Crystal  Symmetry  Theory  Result
rhombohedral Cs3Ce3SnS8  R-3m  r2SCAN+rVV10  average net Bader charge per Cs atom 0.81 e; average net Bader charge per Ce atom 1.92 e; average net Bader charge per Sn atom 1.49 e; average net Bader charge per S atom -1.21 e
orthorhombic TlHgAsS3  Cmce  HSE06+SOC  intrinsic Seebeck coefficient at 900 K with DOS scattering -1048 μV K⁻¹